DFT results

intermetallic Pd$_4$Ag$_5$ (I4/mmm) by r2SCAN+D3(BJ) → formation energy from the elements -0.1 eV per atom